crystal  case  theory  remark  shortest Zr–O bond [Å]  maximum Zr–O bond length [Å]  bond distance R(Zr–H) [Å]
hydroxylated (-111) facet of m-ZrO₂ bearing 2.3 terminal and 2.3 bridging OH groups plus 2.3 adsorbed H₂O per nm²  surface Zr atom (bonded to 6 O and H; 2.0 Å below the adsorbate-free surface's top heavy atom) beside the adsorbed product of the step O-H* + SiH3(NiPr2) → O-SiH3* + HNiPr2, coverage 0.75 × 10¹⁴ cm⁻²  r2SCAN+rVV10  the product may have lower forms  2.03  2.22  2.30